Calculated properties

DFT (LDA) gives HfReS2Se2 (P3m1) (+3% biaxial strain in the (0001) plane) a density of states within about 0.2 eV of the Fermi level of 0.497 states/eV per atom.